DFT results

AgCu2PdCl8 in P2/m by r2SCAN+rVV10 → cell volume per atom 22.5 Å³/atom
Bi6AtO12 in #148 by r2SCAN+rVV10 → cell volume per atom 15.9 Å³/atom
AgNdSrS3 in #12 by r2SCAN → cell volume per atom 24.5 Å³/atom
Co4YGe2 in #136 by r2SCAN → cell volume per atom 14.1 Å³/atom
PdCsI2Br6 in #5 by r2SCAN+rVV10 → cell volume per atom 41.0 Å³/atom
Au3LaCa in #63 by r2SCAN → cell volume per atom 24.8 Å³/atom
Al2GaZn5 in #55 by r2SCAN → cell volume per atom 15.2 Å³/atom
RbGdSe2O8 in #12 by r2SCAN → cell volume per atom 18.7 Å³/atom
CdCaCs2I6 in #164 by r2SCAN+rVV10 → cell volume per atom 42.9 Å³/atom
CuPd4V in #47 by r2SCAN → cell volume per atom 14.2 Å³/atom
GaNi2La2 in #71 by r2SCAN → cell volume per atom 20.5 Å³/atom
InCu3Sr2Ge4 in #115 by r2SCAN → cell volume per atom 19.8 Å³/atom
CoYLa3 in #12 by r2SCAN → cell volume per atom 31.9 Å³/atom
Y4InCBi in #63 by r2SCAN → cell volume per atom 26.6 Å³/atom
Ga3PtSr2 in #194 by r2SCAN → cell volume per atom 21.5 Å³/atom
C14H11N2O11Tb in P-1 by r2SCAN+rVV10 → cell volume per atom 9.7 Å³/atom
Sr2Rh4InBi3 in P-4m2 by r2SCAN → cell volume per atom 23.5 Å³/atom
Ca2Zn in I4/mcm by r2SCAN → cell volume per atom 31.0 Å³/atom
Al2YLa2 in #127 by r2SCAN → cell volume per atom 30.4 Å³/atom
GaLa3Sb in #11 by r2SCAN+rVV10 → cell volume per atom 31.9 Å³/atom
Au2Ni7 in #162 by r2SCAN → cell volume per atom 12.3 Å³/atom
Zn4Ga5Al in P-1 by r2SCAN → cell volume per atom 17.2 Å³/atom
K2NaAgSe2 in Ibam by r2SCAN+rVV10 → cell volume per atom 26.6 Å³/atom
WLiBr6 in #12 by r2SCAN+U+rVV10 → cell volume per atom 28.2 Å³/atom